Formula; System; Functional; Remark; Nearest-neighbor distance from the molecule's S to surface Hf [Å]; q_Bader of the adsorbed molecule [e]
amorphous HfO₂ surface with 6.7 F atoms per nm²; butanethiol adsorbed, 1.19 nm² of surface per supercell; r2SCAN+rVV10; "includes a rearrangement of the surface; one patch of a glass that a learned potential made; the slab has a lower form"; 2.79; 0.13